DFT results

compound	system	theory	d_min(F_ads···B_surf), nonbonded [angstrom]	largest change in fluorine-nitrogen bond length on adsorption [angstrom]
NF3 on a single free h-BN sheet	molecular adsorption, coverage 0.74 nm⁻²	r²SCAN+rVV10	3.13	0.002